Simulation summary

PBEsol run on UCuP2 [P4/nmm] finished: density of electronic states g(E) within roughly 0.4 eV on either side of the Fermi level = 1.362 states/eV per atom, spin polarisation in the vicinity of the Fermi level = 65.43 %, highest spin moment of any atom = 1.636 Bohr magnetons